{"formula": "Fr2FeS2", "sg": "No. 72", "xc": "r2SCAN+rVV10", "effective hole mass parallel to a [m₀]": 6.1, "hole mass parallel to the c-axis [m₀]": 19}